Formula  Symmetry  Case  Method  Remark  Result
HgZnSiSe2S2  No. 5  1 + 1 superlattice  PBE+D3(BJ)+U  -  hole effective mass m_h* harmonically averaged over directions 0.360 m_e
ZrS2  -  sheet  SevenNet-0+D3(BJ) (machine-learned potential)  -  formation energy from the elements -1.51 eV per atom
ZrC  No. 194  -  optB88-vdW  -  DOS within ~0.4 eV of E_F 0.182 states/eV per atom
NbWRe2P4  No. 25  2 + 2 superlattice  DFT-PBEsol  -  ρ 11.20 g/cm^3; mean distance to the closest neighbouring atom 2.441 Å; cell parameter a 3.174 Å; b 12.92 Å; c-axis lattice parameter 5.590 Å; mean separation ⟨d⟩ between tungsten and its 6 closest neighbors 2.440 Å
TiW2  No. 69  -  DFT-PBEsol  -  formation energy from the elements -0.03 eV per atom
In2AlGaN4  No. 6  2 + 2 superlattice  DFT-PBEsol  -  ρ 6.067 g/cm^3; mean distance to the closest neighbouring atom 1.977 Å; cell parameter a 5.808 Å; b 3.328 Å; c-axis lattice parameter 10.83 Å; lattice angle β of the conventional cell 90.56 deg
GeBi2SeTe3  -  two-dimensional crystal  DFT-PBEsol  doubtful: it includes the strain energy of another functional's geometry  formation energy from the elements -0.18 eV per atom
TaSiC2  No. 186  -  revTPSS  -  calculated energy gap 0.00 eV
In2AlNSb2  No. 119  -  r2SCAN+D3(BJ)  doubtful: the average over energy may be far from the value at the Fermi level itself, and can even change the other way  DOS within ~0.4 eV of E_F 0.225 states/eV per atom
Cd2Sn2SSe2Te  No. 25  4 + 4 superlattice  DFT-r2SCAN  -  volume per atom 25.7 Å3/atom
Zn2STe  P-4m2  -  LAK  -  hole effective mass m_h* harmonically averaged over directions 0.314 m_e
HfZrCoP  No. 2  2 + 2 superlattice  DFT-PBE  -  ρ 9.085 g/cm^3; mean distance to the closest neighbouring atom 2.473 Å; cell parameter a 5.220 Å; b 7.236 Å; c-axis lattice parameter 7.406 Å; mean separation ⟨d⟩ between zirconium and its 7 closest neighbors 2.741 Å